Calculated properties

Formula & Space group & Method & Result \\
\hline
ScHf$_{2}$Pd$_{4}$Si$_{4}$ & Immm & r2SCAN meta-GGA & ε$_{2}$^inter(3 eV) 15; ε$_{2}$^inter(5 eV) 9.0 \\
URuH$_{5}$ & Immm & r2SCAN meta-GGA & ε$_{2}$^inter(0.5 eV) 14; ε$_{2}$^inter(0.75 eV) 7.2; ε$_{2}$^inter(1 eV) 4.2; ε$_{2}$^inter(1.25 eV) 3.6; ε$_{2}$^inter(1.5 eV) 4.2; ε$_{2}$^inter(2 eV) 3.9 \\
Sc$_{6}$O$_{5}$ & C2/m & r2SCAN meta-GGA & ε$_{2}$^inter(3 eV) 3.5; ε$_{2}$^inter(5 eV) 2.6 \\
Ca$_{5}$Pd$_{2}$Au & I4/mcm & r2SCAN meta-GGA & ε$_{2}$^inter(0.5 eV) 75; ε$_{2}$^inter(0.75 eV) 41; ε$_{2}$^inter(1 eV) 29; ε$_{2}$^inter(1.25 eV) 22; ε$_{2}$^inter(1.5 eV) 18; ε$_{2}$^inter(2 eV) 11 \\
SrLaPd$_{4}$In$_{2}$ & P$\bar{6}$m2 & r2SCAN meta-GGA & ε$_{2}$^inter(3 eV) 7.8; ε$_{2}$^inter(5 eV) 4.3 \\
Ni$_{6}$AuZn$_{5}$ & P2/m & r2SCAN meta-GGA & ε$_{2}$^inter(3 eV) 8.8; ε$_{2}$^inter(5 eV) 6.2 \\
Mg$_{6}$Ag$_{2}$Al & Immm & r2SCAN meta-GGA & ε$_{2}$^inter(3 eV) 4.7; ε$_{2}$^inter(5 eV) 1.1 \\
IrAl$_{3}$ & P6$_{3}$/mmc & r2SCAN meta-GGA & ε$_{2}$^inter(0.5 eV) 4.5; ε$_{2}$^inter(0.75 eV) 7.2; ε$_{2}$^inter(1 eV) 8.8; ε$_{2}$^inter(1.25 eV) 7.3; ε$_{2}$^inter(1.5 eV) 6.5; ε$_{2}$^inter(2 eV) 9.1 \\
Y$_{2}$MnFeCl$_{2}$ & P3m1 & r2SCAN+rVV10 & ε$_{2}$^inter(3 eV) 6.7; ε$_{2}$^inter(5 eV) 5.0 \\
BaCuBi & P$\bar{6}$m2 & r2SCAN+rVV10 & ε$_{2}$^inter(0.5 eV) 1.0; ε$_{2}$^inter(0.75 eV) 4.7; ε$_{2}$^inter(1 eV) 5.1; ε$_{2}$^inter(1.25 eV) 5.2; ε$_{2}$^inter(1.5 eV) 7.3; ε$_{2}$^inter(2 eV) 20 \\
La$_{2}$ScRhPd$_{2}$Sn$_{3}$ & Amm2 & r2SCAN meta-GGA & ε$_{2}$^inter(0.5 eV) 22; ε$_{2}$^inter(0.75 eV) 16; ε$_{2}$^inter(1 eV) 21; ε$_{2}$^inter(1.25 eV) 27; ε$_{2}$^inter(1.5 eV) 28; ε$_{2}$^inter(2 eV) 21 \\
SrNi$_{12}$Si$_{6}$ & R$\bar{3}$m & r2SCAN meta-GGA & ε$_{2}$^inter(3 eV) 9.5; ε$_{2}$^inter(5 eV) 7.5 \\
Zr$_{7}$N$_{8}$ & P$\bar{1}$ & r2SCAN meta-GGA & ε$_{2}$^inter(3 eV) 2.8; ε$_{2}$^inter(5 eV) 5.4 \\
SrGaSb & Pnma & r2SCAN+rVV10 & ε$_{2}$^inter(0.5 eV) 24; ε$_{2}$^inter(0.75 eV) 15; ε$_{2}$^inter(1 eV) 6.9; ε$_{2}$^inter(1.25 eV) 7.5; ε$_{2}$^inter(1.5 eV) 12; ε$_{2}$^inter(2 eV) 16 \\
Ti$_{5}$TaSn$_{2}$ & P$\bar{4}$m2 & r2SCAN meta-GGA & ε$_{2}$^inter(3 eV) 14; ε$_{2}$^inter(5 eV) 7.3 \\
La$_{5}$NiIn$_{2}$ & Pbam & r2SCAN meta-GGA & ε$_{2}$^inter(0.5 eV) 81; ε$_{2}$^inter(0.75 eV) 52; ε$_{2}$^inter(1 eV) 36; ε$_{2}$^inter(1.25 eV) 28; ε$_{2}$^inter(1.5 eV) 23; ε$_{2}$^inter(2 eV) 18 \\